First-principles data

PbHBrF2 (P21/m) was studied in r²SCAN, where its V/N equals 16.8 Å³/atom. GdHSe (P-6m2) was studied in r²SCAN, where its V/N equals 17.2 Å³/atom.